First-principles data

When ZnAg2SnTe4 (I-42m) is calculated with DFT (r2SCAN), the formation energy per atom is -0.25 eV atom⁻¹.

We ran DFT (PBEsol) on the zirconium titanium hafnium nitride ZrTiHfN3 (Imm2, #44) and found that its formation energy per atom is -1.88 eV atom⁻¹.

We ran r2SCAN+D3(BJ)-ATM on the magnesium aluminum oxide Mg3Al2O6 (R3m, #160) (remark: doubtful: it includes the strain energy of another functional's geometry) and found that its formation energy per atom is -3.02 eV atom⁻¹.

We ran DFT (PBEsol) on the titanium tantalum carbide TiTa3C2 (P3m1, #156) and found that its formation energy per atom is -0.66 eV atom⁻¹.